DFT results

Task: estimate the r2SCAN result for CaPdAu₂ intermetallic (space group P4/mmm) (no spin).
Answer: crystal density 12.17 g/cm³, cohesive energy Ec 3.87 eV atom⁻¹ and DOS at EF 0.231 per eV per atom

Task: estimate the r2SCAN result for the barium lutetium telluride BaLu₂Te₄ (space group Pnma).
Answer: crystal density 6.85 g/cm³, E_hull (compound itself excluded from the hull) -34 meV atom⁻¹ and cohesive energy Ec 4.58 eV atom⁻¹

Task: estimate the r²SCAN+rVV10 result for Al₂SbP (space group I-42d).
Answer: crystal density 3.53 g/cm³, E_hull (compound itself excluded from the hull) 37 meV atom⁻¹ and cohesive energy Ec 3.91 eV atom⁻¹

In the lab, Cu3AsSe4 (I-42m) shows a density of 5.61 g/cm³.
Task: estimate the r2SCAN result for Cu3AsSe4 (space group I-42m).
Answer: crystal density 5.64 g/cm³, E_hull (compound itself excluded from the hull) -7 meV atom⁻¹, cohesive energy Ec 3.28 eV atom⁻¹ and DOS at EF 0.24 per eV per atom

Q: What does r2SCAN give for Y₄NiMnCr₂O₁₂ (space group P-1)?
A: The crystal density is 5.85 g/cm³, the E_hull (compound itself excluded from the hull) is 7 meV atom⁻¹ and the cohesive energy Ec is 6.30 eV atom⁻¹.

Q: What does r²SCAN+U give for Ca3FeSi2O8 (space group Pmc21)?
A: The crystal density is 3.32 g/cm³ and the E_hull (compound itself excluded from the hull) is 47 meV atom⁻¹.

Q: What does r2SCAN give for the tantalum vanadium oxide Ta₉VO₂₅ (space group I-4)?
A: The crystal density is 7.29 g/cm³, the E_hull (compound itself excluded from the hull) is -12 meV atom⁻¹ and the cohesive energy Ec is 7.26 eV atom⁻¹.

Q: What does r2SCAN give for KBa8Pt4 (space group C2/m)?
A: The crystal density is 5.24 g/cm³, the E_hull (compound itself excluded from the hull) is 9 meV atom⁻¹, the cohesive energy Ec is 3.73 eV atom⁻¹ and the DOS at EF is 0.56 per eV per atom.

Q: What does r²SCAN+U give for the scandium molybdenum oxide Sc₂MoO₆ (space group P321)?
A: The crystal density is 4.47 g/cm³ and the E_hull (compound itself excluded from the hull) is 30 meV atom⁻¹.

Q: What does r2SCAN give for YSc3O6 (space group P21/m)?
A: The crystal density is 4.61 g/cm³, the E_hull (compound itself excluded from the hull) is 42 meV atom⁻¹ and the cohesive energy Ec is 7.15 eV atom⁻¹.

Q: What does r2SCAN give for NpRu2Si2 (space group I4/mmm)?
A: The crystal density is 9.78 g/cm³, the E_hull (compound itself excluded from the hull) is -154 meV atom⁻¹, the cohesive energy Ec is 6.12 eV atom⁻¹ and the DOS at EF is 0.50 per eV per atom.

Task: estimate the r2SCAN result for the strontium rhodium oxide Sr₃Rh₂O₇ (space group Ccce).
Answer: crystal density 6.15 g/cm³, E_hull (compound itself excluded from the hull) 10 meV atom⁻¹, cohesive energy Ec 5.07 eV atom⁻¹ and DOS at EF 0.37 per eV per atom